Calculated properties

mBEEF predicts that In2Mg (space group #139) has a DOS within ~0.2 eV of E_F of 0.397 states/eV per atom and an average Fermi velocity of 11.81 10⁵ m/s. M11-L gives AlMo6Nb (space group #123) (under biaxial strain of +4.5% in the (001) plane, other dimensions fixed) a DOS within ~0.2 eV of E_F of 0.974 states/eV per atom.